| crystal | symmetry | case | functional | antiferromagnetic ordering temperature T_N by total-energy mapping [K] | experiment |
|---|---|---|---|---|---|
| TlCoF6 | Fm-3m, No. 225 | transition: Néel | r2SCAN+U fit to orders, Monte Carlo | 37 | - |
| CoTcO3 | R3c, No. 161 | - | r2SCAN+U fit to orders, Monte Carlo | 497 | - |
| NaFe2OF5 | Imm2, No. 44 | transition: Néel | r2SCAN+U fit to orders, Monte Carlo | 442 | - |
| CsFeO2 | I-42d, No. 122 | transition: Néel | r2SCAN+rVV10 fit to orders, Monte Carlo | 1207 | - |
| AuCrSe2 | P6_3/mmc, No. 194 | transition: Néel | r2SCAN fit to orders, Monte Carlo | 141 | - |
| Cs2NiFeO4 | C2 | transition: Néel | r2SCAN+U fit to orders, Monte Carlo | 837 | - |
| K2NiMnCl6 | P4/mmm | - | r2SCAN+U+rVV10 fit to orders, Monte Carlo | 255 | - |
| CsFeF4 | P4/nmm, No. 129 | - | r2SCAN+U fit to orders, Monte Carlo | 173 | Néel temperature 160 K |
| Rb2NiCrCl6 | I4/mmm, No. 139 | transition: Néel | r2SCAN+U+rVV10 fit to orders, Monte Carlo | 185 | - |
| KAgNi2F6 | Fm-3m, No. 225 | - | r2SCAN+U fit to orders, Monte Carlo | 207 | - |
| LuCrO3 | Pnma, No. 62 | transition: Néel | r2SCAN+U fit to orders, Monte Carlo | 49 | Néel temperature 112 K (orthorhombic perovskite, Pnma) |
| cubic perovskite TlMnCl3 | - | - | r2SCAN+U+rVV10 fit to orders, Monte Carlo | 120 | TlMnCl3 (phase not stated): Néel temperature 120 K (magnetometry) |
| rock salt CoO | - | transition: Néel | r2SCAN+U fit to orders, Monte Carlo | 283 | Néel temperature 291 K (bulk) |
| MnFeF5 | C2, No. 5 | - | r2SCAN+U fit to orders, Monte Carlo | 243 | - |
| calcite-type FeBO3 | R-3c | transition: Néel | r2SCAN+U fit to orders, Monte Carlo | 303 | Néel temperature 348 K (weak ferromagnet) |
| BiCoF6 | P4_2/mcm, No. 132 | transition: Néel | r2SCAN+U fit to orders, Monte Carlo | 20 | - |
| Co5Se4I2 | P-4m2 | transition: Néel | r2SCAN+rVV10 fit to orders, Monte Carlo | 232 | - |
| MnFe2O2F4 | P4_2/mnm, No. 136 | transition: Néel | r2SCAN+U fit to orders, Monte Carlo | 350 | - |
| FeO | C2/c, No. 15 | transition: Néel | r2SCAN+U fit to orders, Monte Carlo | 280 | FeO (wüstite, Fm-3m): Néel temperature 198 K (iron-deficient Fe1-xO) |
| rhombohedral BiFeO3 | R3c, No. 161 | - | r2SCAN+U fit to orders, Monte Carlo | 546 | Néel temperature 643 K (bulk form) |
| cubic RbNiF3 | Pm-3m | - | r2SCAN+U fit to orders, Monte Carlo | 168 | - |
| ordered Cs0.5Rb0.5TcCl3 | Fm-3m, No. 225 | transition: Néel | r2SCAN+rVV10 fit to orders, Monte Carlo | 652 | - |
| NaMnSb | P4/nmm, No. 129 | transition: Néel | r2SCAN+rVV10 fit to orders, Monte Carlo | 398 | Néel temperature 380 K (PbFCl type) |
| Tl2HgPdF6 | Fm-3m, No. 225 | transition: Néel | r2SCAN fit to orders, Monte Carlo | 71 | - |
| NiTcO3 | R3c | - | r2SCAN+U fit to orders, Monte Carlo | 393 | - |
| Mn2OIBr | I4mm | transition: Néel | r2SCAN fit to orders, Monte Carlo | 220 | - |
| FrFe2F7 | P4/mmm | - | r2SCAN+U fit to orders, Monte Carlo | 284 | - |
| LiCuMnS2 | Fdd2 | transition: Néel | r2SCAN fit to orders, Monte Carlo | 312 | - |
| La2Cr2O3Se2 | I4/mmm | transition: Néel | r2SCAN fit to orders, Monte Carlo | 306 | - |
| Mn2CrO6 | P-1, No. 2 | transition: Néel | r2SCAN+U fit to orders, Monte Carlo | 144 | - |
| rhombohedral FeF3 | - | transition: Néel | r2SCAN+U fit to orders, Monte Carlo | 375 | Néel temperature 362 K (VF3 type, canted antiferromagnet, onset of weak ferromagnetism, magnetic measurement) |
| KNiFeF6 | Pmmm | - | r2SCAN+U fit to orders, Monte Carlo | 282 | - |